Calculated properties

cyclo[CCHCH(O)CH2CH2CH] adsorbed on W(110) by rev-vdW-DF2 (remark: this method missed its lab check) -> ΔEf (vs. H2O(g), CH4(g), H2(g)) 3.51 eV
N(CH3)2 adsorbed on Al-terminated RuAl(100) by r²SCAN+rVV10//rev-vdW-DF2 (remark: the same calculation in rev-vdW-DF2 missed its lab check) -> ΔEf (vs. CH4(g), NH3(g), H2(g)) 1.15 eV
Ti(C6H6) adsorbate on the Si termination of TiSi(210) (axis convention b < c < a) by optB88-vdW//rev-vdW-DF2 (remark: the same calculation in rev-vdW-DF2 missed its lab check) -> formation energy, ΔE_form, using solid Ti, CH4 gas and H2 gas as references 5.07 eV
CCHCHCCHC on CO-precovered Rh(111) (4.0 CO/nm²), 1.01 nm² cell by r²SCAN+rVV10//rev-vdW-DF2 (remark: the same calculation in rev-vdW-DF2 missed its lab check on clean surfaces; the slab's lower magnetic state isn't used) -> energy of formation from CH4(g) and H2(g) 6.80 eV, shift in adsorption energy vs. the clean surface (positive if weaker) 0.09 eV
cyclo-C(CHCH3)CCHCHCH adsorption structure on NiSi(111) with Ni/Si surface termination by RPBE//rev-vdW-DF2 (remark: the same calculation in rev-vdW-DF2 missed its lab check) -> energy of formation from CH4(g) and H2(g) 8.40 eV
CNH2 adsorbed on Ru/Si-terminated CsCl-type RuSi(110) by optB88-vdW//rev-vdW-DF2 (remark: the same calculation in rev-vdW-DF2 missed its lab check) -> ΔEf (vs. CH4(g), NH3(g), H2(g)) 1.54 eV
atomic Ir adsorbed on Ir(111) by RPBE//rev-vdW-DF2 (remark: the same calculation in rev-vdW-DF2 missed its lab check) -> formation energy relative to Ir(s) 1.72 eV
interstitial O near the interface of amorphous HfO2 on amorphous In3GaZn2O8, 1.8 Å into the amorphous In3GaZn2O8 from interface 1, bonded to 1 Hf + 1 O at charge +2, bonded to 1 Hf + 2 Zn at charge -2, Fermi level at the VBM of amorphous In3GaZn2O8, against O2 molecules by r2SCAN (remark: one site in one model; its depth differs with its charge; not checked against measurements) -> formation energy, charge state +2 1.21 eV, formation energy, charge state +1 0.98 eV, formation energy, charge state -1 1.49 eV, formation energy, charge state -2 1.97 eV